Calculated properties

We ran r²SCAN on HSE06 geometries on a defect pair of a Hf dopant on a Ga site and a Ga vacancy (Hf_Ga–V_Ga) in monoclinic gallium oxide (charge -1, spin 1/2, on the Ga site with 4 O at a mean 1.84 Å and the Ga site with 4 O at a mean 1.84 Å, about Cs symmetry, nucleus: O with 3 Ga at 1.86 to 2.04 Å, 2.73 Å from the atom with the most spin, mean of 2 alike) (remark: this charge is never the stable one) and found that its ¹⁷O NQCC is -2.34 MHz and its atomic spin population (Voronoi partitioning) is 0.035 electrons.
We ran DD-PBE0 on HSE06 geometries on Fe on Y's site in cubic Y2O3 (Ia-3) (charge -2, spin 3/2, on the Y site with 6 O at a mean 2.28 Å, about C1 symmetry, nucleus: O with 4 Y at 2.22 to 2.29 Å, 3.72 Å from the atom with the most spin) (remark: the sign means little, as η is near 1) and found that its ¹⁷O NQCC is 0.88 MHz.
We ran r²SCAN on HSE06 geometries on C on O's site next to Sn on Hf's site in monoclinic HfO2 (P21/c) (charge -1, spin 1/2, on the O site with 4 Hf at a mean 2.20 Å, about C1 symmetry, nucleus: O with 3 Hf at 2.08 to 2.26 Å and 1 Sn at 2.34 Å, 2.71 Å from the atom with the most spin) (remark: this charge is never the stable one) and found that its ¹⁷O NQCC is -1.21 MHz and its atomic spin population (Voronoi partitioning) is 0.027 electrons.
We ran r²SCAN on HSE06 geometries on a defect pair of a La dopant on a Hf site and a Mg dopant on a Hf site (La_Hf–Mg_Hf) in HZO (Pc) (polar orthorhombic phase, Hf and Zr in alternate (001) planes, charge 0, spin 1/2, about C1 symmetry, nucleus: O with 2 Zr at 2.09 to 2.10 Å, 1 O at 2.15 Å and 1 Hf at 2.58 Å, with the most spin) (remark: a lower, rearranged state exists) and found that its ¹⁷O NQCC is -8.86 MHz and its atomic spin population (Voronoi partitioning) is 0.570 electrons.
We ran r²SCAN on HSE06 geometries on a defect pair of a Mg dopant on a Zr site and an interstitial H atom (Mg_Zr–H_i) in monoclinic zirconia (charge 0, spin 1/2, about C1 symmetry, nucleus: O with 1 H at 1.74 Å, 2 Zr at 2.07 to 2.12 Å and 1 Mg at 2.11 Å, 2.7 Å from the atom with the most spin) (remark: this charge is never the stable one) and found that its ¹⁷O NQCC is 1.00 MHz and its atomic spin population (Voronoi partitioning) is 0.041 electrons.
When a defect pair of a Ge dopant on an Al site and an O interstitial (Ge_Al–O_i) in alpha-alumina (R-3c) (charge 0, spin 1/2, about C1 symmetry, nucleus: O with 3 Al at 1.83 to 2.03 Å and 1 Ge at 1.88 Å, 3.89 Å from the atom with the most spin) is calculated with r²SCAN on HSE06 geometries (remark: this charge is never the stable one; the sign means little, as η is near 1), the ¹⁷O NQCC is -3.58 MHz.
When Ni on Zn's site in wurtzite ZnO (P63mc) (charge 0, spin 1, about Cs symmetry, nucleus: O with 4 Zn at 1.97 to 1.98 Å, 3.18 Å from the atom with the most spin) is calculated with DD-PBE0 on HSE06 geometries, the ¹⁷O NQCC is -0.11 MHz and the atomic spin population (Voronoi partitioning) is 0.002 electrons.
When a defect pair of a La dopant on a Hf site and an O vacancy (La_Hf–V_O) in zircon-type hafnium silicate (charge +2, spin 1/2, about C1 symmetry, nucleus: O with 1 Si at 1.65 Å and 2 Hf at 2.16 to 2.28 Å, 2.28 Å from the atom with the most spin) is calculated with r²SCAN on HSE06 geometries (remark: the defect's images may have set the spin's place), the ¹⁷O NQCC is 3.49 MHz and the atomic spin population (Voronoi partitioning) is 0.296 electrons.